DFT results

With rev-vdW-DF2, we obtain for phosphorus occupying one sulfur site in a single layer of 2H-MoS2 in vacuum with both in-plane lattice constants expanded by 2% (remark: a lower bound, as the guest's own compounds aren't counted; not checked against measurements) an E_f(q=0) under Mo-rich conditions with black P as the P reference of 0.53 eV and an E_f(q=0) under S-rich conditions with black P as the P reference of 1.85 eV.
Calculations on Co_W + H adatom pair in a suspended 2H-WSe2 monolayer with r2SCAN+rVV10 (remark: a lower bound, as the guest's own compounds aren't counted; not checked against measurements) yield an E^f[X⁰] in the W-rich limit, with μ(Co) from hcp Co and μ(H) from H2(g) of 3.03 eV and an E^f[X⁰] in the Se-rich limit, with μ(Co) from hcp Co and μ(H) from H2(g) of 1.41 eV.
Calculations on Mn-for-B substitution in a suspended h-BN monolayer with rev-vdW-DF2 (remark: depends on the cell's size; not checked against measurements) yield a formation energy when neutral (from α-Mn and α-B) of 5.72 eV.
With r2SCAN+rVV10, we obtain for Re on Mo's site beside O on Te's site in free-standing monolayer 2H-MoTe2 (remark: not checked against measurements) a formation energy when neutral (from hcp Re, O2 gas, bcc Mo and solid Te) of -0.29 eV.